Formula	Symmetry	Case	Functional	Remark	Result	experiment
AgLaO2	R-3m	-	MN12-SX	-	computed min. direct gap 4.022 eV	-
AgLiCdSiSe4	I-4	-	DFT-HSE06	-	computed min. direct gap 2.292 eV; directionally averaged hole effective mass (harmonic mean) 0.900 m_0	-
MgPbSnTe3	P3m1	-	DFT-r2SCAN	-	computed min. direct gap 0.860 eV	-
MgZrIrIn	F-43m	-	HSEsol	-	computed min. direct gap 1.902 eV; directionally averaged hole effective mass (harmonic mean) 0.515 m_0	-
Cd4OS3	Pmn2_1	-	LC-ωPBE	-	computed min. direct gap 6.713 eV	-
Hg3ZnSTe3	R3m	[11-20]–[0001] shear strain: +5.4%	evGW@r²SCAN	doubtful: the cell may not be fully relaxed	computed min. direct gap 0.418 eV	-
Hf4ZrSSe9	Cm	-	HSE06+D3	-	computed min. direct gap 1.380 eV	-
CuAu-ordered Ga2PAs	-	-	DFT-PBEsol	-	computed min. direct gap 1.046 eV	GaP0.5As0.5 (alloy, F-43m): smallest direct gap 2.04 eV (polycrystal, 1e+17 carriers per cm³, 300 K, electroreflectance)
ZnGeF6	P-31c	-	DD-RSH-CAM	-	computed min. direct gap 11.45 eV	-
Ge4SSe3	Pm	+2% uniaxial deformation along [010]	PBE0	-	computed min. direct gap 2.383 eV	-
Ga2Al2B3As7	R3m	under biaxial strain of +3% in the (0001) plane	DFT-r2SCAN	-	computed min. direct gap 0.225 eV	-
double perovskite Cs2NaInBr6	-	-	DFT-HSE06	-	computed min. direct gap 3.113 eV	-
SbTeCl	-	two-dimensional crystal	DFT-HSE06	-	computed min. direct gap 2.529 eV	-
Ge4SiC3	Pmm2	-	GW (G0W0@HSE06)	-	computed min. direct gap 1.312 eV	-
LaYTa2O8	P2	-	HSEsol	-	computed min. direct gap 5.709 eV; median photon energy hν for optical transitions 10.29 eV	-
CdHg3S4	I-42m	-	MS2	doubtful: the gap is so narrow that the bands may be crossed or inverted	computed min. direct gap 0.109 eV	-
HgZn6S7	R3m	-	WC	-	computed min. direct gap 0.795 eV	-
C11H20N2Te3	P1	-	HSE06+D3(BJ)	-	computed min. direct gap 2.118 eV	-
CdHfF6	R-3	at 6 gigapascals	N12-SX	-	computed min. direct gap 8.259 eV	-
Cu2HgTiS4	I-42m	+0.75% uniaxial strain along [100]	DFT-HSE06	-	computed min. direct gap 1.479 eV; directionally averaged hole effective mass (harmonic mean) 0.713 m_0; strain energy per atom 0.079 meV atom⁻¹; stress along the uniaxial loading direction (positive for tension) 0.292 GPa	-
C6H6O7	P2_12_12_1	at 1 gigapascals	GW (G0W0@r²SCAN)	-	computed min. direct gap 7.981 eV	-
InSb3S3Te3	Pm	-	HSE06+D3(BJ)	-	computed min. direct gap 0.985 eV	-
BaBiCuSe3	Cmcm	in the BaBiCuTe3 lattice	B1WC	-	computed min. direct gap 1.565 eV	-
SrCaS2O8	R-3	+1.6% uniaxial strain along [0001]	DFT-r2SCAN	-	computed min. direct gap 6.929 eV	-
Sn4GeSi3	Amm2	-	TPSS	doubtful: the gap is so narrow that the bands may be crossed or inverted	computed min. direct gap 0.053 eV	-
Ag3CuS2	I41/a	+1.6% biaxial strain in the (001) plane	DFT-PBEsol	-	computed min. direct gap 1.101 eV	unstrained Ag3CuS2 (jalpaite, I41/amd): optical gap 1.05 eV (optical reflectance)
Sr2UPbO6	Fm-3m	-	PBEsol+U	-	computed min. direct gap 2.175 eV	-
AlGa3S4Cl4	Cm	-	evGW@r²SCAN	-	computed min. direct gap 6.246 eV	-
Cu3AsS3Se	Cm	-	HSE12s	doubtful	computed min. direct gap 0.818 eV	-
Ba3SrNi4O8	Imm2	-0.5% uniaxial deformation along [001]	DFT-r2SCAN	-	computed min. direct gap 0.822 eV	-
KAgC2N2	R-3m	-	TASK	-	computed min. direct gap 4.846 eV	-
Mg4Hg3S6Se	R3m	-	DFT (LDA)	-	computed min. direct gap 0.416 eV	-